Simulation summary

Calculations on a neutral O vacancy in Ba2PbZrO6 [R-3] (O-rich) with DFT (r2SCAN) yield a formation energy E_f of 3.1 eV. Calculations on NiSiTeO6 [#149] with hybrid DFT (HSE06) yield a maximum magnetic moment on an individual atom of 1.77 μ_B, a magnetization of 0.00 T and a ferromagnetic stabilization energy relative to the lowest competing magnetic order of -5 meV per magnetic atom. Calculations on RbCuBeTe2 [I-4m2] with r²SCAN+rVV10 yield a magnetization M of 0.0 μB/atom. Calculations on Hf5Ti2N8 [C2/m] with DFT (r2SCAN) yield a formation energy per atom of -1.9 eV/atom. With DFT (r2SCAN), we obtain for a (10-10)-oriented surface of TaPd3 [#194] a surface energy σ of 1.8 J/m2. With derived from HSE06, and from the study of self-trapping (r²SCAN+rVV10, with the carrier's self-interaction removed), with any spin-orbit correction, we obtain for natroxalate (sodium ethanedioate) a calculated band gap (including any spin-orbit correction) minus the self-trapped hole level depth of 1.72 eV. With r²SCAN+rVV10, we obtain for interstitial silver (Ag_i) in TlHgInTe4 [#82] (remark: may include the filling of a band) a binding energy of an extra silver atom to the host lattice of -0.25 eV. With r²SCAN+rVV10, we obtain for a (110)-oriented surface of TlSe-type InGaTe2 a surface energy σ of 0.3 J/m2.